V₄HfTiO₁₀ (space group Amm2), S atom occupying an O lattice site (S_O) (next to 1 Hf and 2 V), 1 out of 30 by HSE06 → energy of substitution 3.9 eV
Mg4La2PtPd (space group Amm2), Lu substituting for La (next to 10 Mg and 3 Pd), 1 in 6 by HSE06 → energy of substitution 0.3 eV
Sc₇BCl₁₂ (space group R3̄), Mg atom occupying a Sc lattice site (MgSc) (next to 6 Cl), 1 out of 14 by GGA-PBEsol → energy of substitution 0.3 eV
Hf₂Pt₂Se₃Te₅ (space group P1), Fe atom occupying a Pt lattice site (FePt) (site 2 of 2), 1 out of 4 by SOGGA (remark: doubtful: it includes the strain energy of another functional's geometry) → energy of substitution 0.9 eV